Q: What does r2SCAN give for the strontium lanthanum oxide SrLa₂O₄ (space group Fd-3m, No. 227)?
A: The bulk modulus is 95 GPa.